Computed values

compound & case & theory & remark & reaction energy of the ligand's uptake [eV] \\
\hline
clean Y2O3(111), bixbyite (D5_3) structure & reaction Y* + CH3SH(g) → Y(SCH3)* + H* (on O) at a top Y atom (originally bonded to 5 O), 1.94 nm² surface cell & ωB97M-V//r2SCAN+rVV10 & not checked against measurements; a state may be metastable & -2.10 \\